Calculated properties

tetragonal Ag3 Ir1 Y4 (P4/mmm) | r²SCAN | real part of the dielectric function at 633 nm -3.6 | Im(ε) at 633 nm 7.9
orthorhombic Fr1 Sb1 Te3 Zn1 (Cmcm) | r²SCAN+rVV10 | average partial charge on francium by Bader partitioning 0.78 e | average partial charge on zinc by Bader partitioning 0.55 e | average partial charge on antimony by Bader partitioning 0.71 e | average partial charge on tellurium by Bader partitioning -0.68 e